{"compound": "gas-phase reaction BCl2(NEtMe) → BCl(NEtMe) + Cl", "method": "a collision-limit estimate on r2SCAN-D4//PBE0-D3(BJ)", "remark": "not checked against measurements", "log10 of the upper limit to the high-pressure-limit rate constant (s⁻¹) at 200 °C": -36.3, "log10 of the upper limit to the high-pressure-limit rate constant (s⁻¹) at 300 °C": -26.9, "log10 of the upper limit to the high-pressure-limit rate constant (s⁻¹) at 400 °C": -20.4}